| Crystal | Space group | Case | Theory | Remark | Fermi contact term for ⁶⁹Ga [MHz] | ⁶⁹Ga anisotropic hyperfine parameter b (A∥ = a + 2b) [MHz] |
|---|---|---|---|---|---|---|
| beta-Ga2O3 | C2/m | tin at the gallium position complexed with iron at the gallium position, charge +1, spin 5/2, on the Ga site with 6 O at a mean 2.00 Å and the Ga site with 6 O at a mean 2.00 Å, about C1 symmetry, nucleus: Ga with 4 O at 1.83 to 1.86 Å, 3.26 Å from the atom with the most spin | DD-PBE0 on HSE06 geometries | the isotropic part lacks core polarization | 4.76 | 0.78 |